DFT results

## bcc Mo Σ17 (1 $\bar{5}$ 5)/($\bar{7}$ $\bar{1}$ 1) asymmetric grain boundary (61.9°) with interstitial C, number 61 of 64 candidate sites, most stable first, ranked by a machine-learned force field, solute areal density 0.71 nm⁻²
r2SCAN + Landauer transport results
remark: this method missed its lab check on pure metals' clean boundaries
specific resistance added to the clean boundary's: 0.051 fΩ m²
specific resistance: 1.00 fΩ m²
mean electron reflection probability (incident from the (1 -5 5) grain): 53.4 %
mean electron reflection probability (incident from the (-7 -1 1) grain): 55.9 %
Landauer conductance per area: 0.5449 ×10¹⁵ S/m²